Computed values

| Crystal | System | Method | Remark | Result |
|---|---|---|---|---|
| gas-phase reaction NiCl2(thf) → NiCl2 + THF | thf: tetrahydrofuran | a collision-limit estimate on r2SCAN-D4//PBE0-D3(BJ) | not checked against measurements | log10(k∞,max/s⁻¹) at 200 °C 6.7; log10(k∞,max/s⁻¹) at 300 °C 8.5; log10(k∞,max/s⁻¹) at 400 °C 9.8 |
| amorphous Si3N4 with 4.3 NH2 and 4.3 NH per nm² | (ethylcyclopentadienyl)(pyrrolyl)ruthenium adsorbed, 1.16 nm² cell, gas at 10 Pa | transition-state theory on HSE06-D3(BJ)//r2SCAN+rVV10 | not checked against measurements; one patch of a glass that a learned potential made; the slab has a lower form | log10 of the equilibrium fractional coverage of the molecular (non-dissociated) precursor state at 250 °C, ignoring its reactions -4.8 |
| InGaZnO4 in a low-density amorphous state at 5.24 g/cm³ | In atom (with a share of the trapped electrons; neighbours O at 2.08, 2.30, 2.40 and 2.42 Å; nearest metal Zn at 2.78 Å; 4.0 Å from the defect) at interstitial H (charge -1; as a hydroxyl; nearest metals Ga at 2.4 Å, Zn at 2.5 Å, Ga at 2.6 Å, Zn at 2.6 Å and Zn at 3.0 Å) | LAK on r2SCAN geometries | such values missed their lab check, which had only other elements; a learned potential made the glass; metals trap two of the electrons, and in HSE06 such forms are almost never as stable as charge +1; includes a lasting rearrangement of the glass | C_Q(¹¹⁵In) -461 MHz; electric field gradient asymmetry parameter 0.47 |
| the reaction CHCHCCHCHC* + O* → CCHCHCCHC* + OH* on Ru(10-11) | - | optB88-vdW//rev-vdW-DF2 | the same calculation in rev-vdW-DF2 missed its lab check | ETS − EIS, with the reactants adsorbed separately as the initial state 1.50 eV |
| amorphous Al2O3 on amorphous InGaZnO4 | C on O's site with added H (charge +3; 0.3 Å into the amorphous InGaZnO4 from the interface; nearest its centre are H at 0.5 Å, C at 0.6 Å and O at 1.7 Å) in a stack | PBEsol on HSE06 geometries | atoms' shifts narrowly missed their lab check; one small model of the interface; includes a wider rearrangement of the stack; atoms move off their sites; a lower structure may be missing | defect-induced initial-state O 1s core-level shift for one atom 2.9 Å from the defect center 0.54 eV; defect-induced initial-state Ga 2p core-level shift for one atom 2.9 Å from the defect center 0.96 eV; defect-induced initial-state O 1s core-level shift for one atom 3.0 Å from the defect center 0.55 eV; defect-induced initial-state O 1s core-level shift for one atom 3.1 Å from the defect center 1.23 eV; defect-induced initial-state Ga 2p core-level shift for one atom 3.1 Å from the defect center 0.48 eV; defect-induced initial-state Ga 2p core-level shift for one atom 3.2 Å from the defect center 0.93 eV |
| gaseous AlMe2(OSiMe3) | name: dimethyl(trimethylsiloxo)aluminium | ωB97M-V//ωB97X-D3(BJ) | not checked against measurements; the ion is at best metastable | electron affinity E(optimized neutral) − E(optimized anion) -0.11 eV; vertical electron detachment energy of the anion 0.78 eV |
| Si(110) slab with H atoms on the remaining surface sites | band of the Si-H stretch of SiH3 bonded to Ge (one mode per cell) at the reacting site before the step SiH3* → SiH* + H2(g) (at two bonded surface atoms (Ge-SiH3 and Ge-H)), 1.3 nm² per periodic cell | DFT-PBEsol | not checked against measurements | out-of-plane IR intensity per cell 0.1 km/mol |
| amorphous In-Zn oxide (In:Zn = 1:2) | O atom (neighbours Zn at 1.94 Å (which has 4 O), Zn at 1.94 Å (4 O), Zn at 1.99 Å (4 O), In at 2.35 Å (6 O); 2.37 Å from the defect) with the most spin in its sphere at interstitial H (charge 0; as H on metal; nearest metals Zn at 1.8 Å, Zn at 2.0 Å, In at 2.2 Å, Zn at 3.1 Å and Zn at 3.1 Å) | LAK on r2SCAN geometries | a learned potential made the glass; the structure isn't a minimum in HSE06; this form is never the stable one in HSE06 | s-channel spin population in the atom's projector augmented-wave sphere 0.005 electrons; p-projected spin density integrated over the atomic PAW sphere 0.181 electrons |